First-principles data

[r2SCAN+rVV10] amorphous HfO2 with 6.7 F per nm², aniline adsorbed, 1.19 nm² cell (remark: includes a rearrangement of the surface; one patch of a glass that a learned potential made; the slab has a lower form): closest N···Hf contact, N of the molecule to Hf of the surface = 2.37 Å, closest H···F contact, H of the molecule to F of the surface = 1.97 Å, maximum N-C bond elongation upon adsorption = 4 %, adsorbate net charge from Bader analysis = 0.12 e